Calculated properties

| compound | case | method | result |
|---|---|---|---|
| Rh(hfac)(CO)2 adsorbed on Rh(211) | hfac: hexafluoroacetylacetonate | rev-vdW-DF2 | Rh-O bond length within the adsorbate 2.23 Å; longest C-F bond length within the adsorbate 1.36 Å |
| Rh(CH3C(O)CHC(CH2)O)(CO)2 adsorbed on Si-terminated MnP-type RhSi(011) (axes b < a < c) | - | rev-vdW-DF2 | Rh-O bond length within the adsorbate 2.28 Å; longest C-O bond length within the adsorbate 1.35 Å; longest Rh-C bond length within the adsorbate 1.99 Å |